Calculated properties

α-cristobalite SiO₂(101) slab bearing 4.9 single silanols (≡Si-OH) per square nanometer of surface, loss peak (mostly the O-H stretch of OH bonded to Hf and Si) in the infrared difference spectrum (after less before, reacting groups only, field normal to the surface, 20 cm-1 line width) of the step O-HfCl2(OH)* + H2O → O-HfCl(OH)2* + HCl (earlier: HfCl4 binds at O-H and loses Cl as HCl, then H2O replaces the grafted group's Cl with OH, releasing HCl), computational cell 1.6 nm² in area
functional: r2SCAN+rVV10
remark: not checked against measurements; the product may have lower forms
per-cell reduction in infrared intensity I_IR, from peak height as a single-line equivalent: 3.8 km/mol

hydroxylated α-Al2O3(0001), with 15.3 bridging OH per nm², loss peak (mostly the antisymmetric deformation of CH3 bonded to Si) in the infrared difference spectrum (after less before, reacting groups only, field normal to the surface, 20 cm-1 line width) of the step O-SiMe3* + ZnEt2 → O-ZnEt* + SiMe3Et (earlier: SiMe3(NMe2) binds at O-H and loses NMe2 as HNMe2), 1.4 nm² cell
functional: r2SCAN+rVV10
remark: not checked against measurements; the product may have lower forms
per-cell reduction in infrared intensity I_IR, from peak height as a single-line equivalent: 8.3 km/mol

(0001)-oriented β-Si₃N₄ with 6.0 OH and 6.0 NH surface species per nm², loss peak (mostly the O-H stretch of hydrogen-bonded OH bonded to Si) in the infrared difference spectrum (after less before, reacting groups only, field normal to the surface, 20 cm-1 line width) of the step O-H* + Hf(NMe2)4 → O-Hf(NMe2)3* + HNMe2, computational cell 1.5 nm² in area
functional: r2SCAN+rVV10
remark: not checked against measurements; the product may have lower forms
per-cell reduction in infrared intensity I_IR, from peak height as a single-line equivalent: 15 km/mol